formula, space group, case, theory, result
hexagonal ErAgIn intermetallic, "P-62m, #189", -, PBEsol, ρ 9.354 g/cm^3; average nearest-neighbor distance 2.936 Å; lattice parameter a 7.265 Å; length of lattice vector c 4.544 Å; average distance from the In site to its 9 nearest neighbors 3.005 Å
Co10NiPtAl4, Imm2, -4.5% uniaxial strain along [100], EAM (force field), "E_strain 9.355 meV per atom; σ (uniaxial, tension positive) -5.936 GPa"
rhombohedral MgH12TeO9, "R3, #146", -, HSE06, calculated bandgap 5.93 eV
NiAs-type TiTe, "P6_3/mmc, #194", under 3 GPa, PBEsol+DMFT, long-time d-shell moment in the paramagnet (maximum over sites) 0.296 μ_B; largest instantaneous d-electron local moment 1.747 μ_B; mass enhancement m*/m 1.375